Simulation summary

HISS run on SrCaRh₂Sn₂ in Imma, #74 finished: theoretical band gap = 0.00 eV
r²SCAN run on Mg4HgO5 in I4/m finished: theoretical band gap = 1.33 eV
HSE06 run on YAlSn in P-6m2, #187 finished: theoretical band gap = 0.00 eV
r²SCAN+rVV10 run on H₆O₂ICl in R3m, #160, -2% isotropic strain within the (0001) plane finished: theoretical band gap = 5.08 eV
rVV10 run on ZnP2 in P-3m1 finished: theoretical band gap = 0.00 eV [measured: ZnP2 (β): band gap = 1.6 eV (single crystal, direct, forbidden transition, E perpendicular to c, optical absorption)]
HSE06 run on Al2WO6 in P-31m finished: theoretical band gap = 3.89 eV
LDA run on CsKAg₂ZrS₄ in P2, #3, +1.2% isotropic strain within the (010) plane finished: theoretical band gap = 1.61 eV
HSE12+SOC run on CsKPtC₂ in P3m1, #156 finished: theoretical band gap = 1.82 eV
GW (G0W0 from r²SCAN) run on Rh2O3(II)-type Ga₂O₃, under uniaxial strain of -2% in the [001] direction finished: theoretical band gap = 4.63 eV [measured: unstrained Ga2O3 (C2/m): band gap = 4.8 eV (approximate)]
DD-PBE0 run on CdCl₃ in C2, #5 finished: theoretical band gap = 5.84 eV
HSE06 run on RbTcF₆ in Fm-3m, #225, +1% isotropic strain within the (110) plane (remark: doubtful) finished: theoretical band gap = 2.14 eV
HSE06 run on YNi₃Al₂ in Cmmm, #65, in the YNi₃Ga₂ lattice finished: theoretical band gap = 0.00 eV